First-principles data

r2SCAN predicts that an O atom (bonded to 1 In and 2 Zn at 1.87 to 2.06 Å) in low-density a-InGaZnO$_4$ model with ρ = 4.75 g·cm⁻³ (undefected host, quenched structure no. 4) (remark: such values missed their lab check; a learned potential made the glass) has a ¹⁷O quadrupole coupling constant (C_Q) of 5.26 MHz and an electric field gradient asymmetry parameter of 0.37.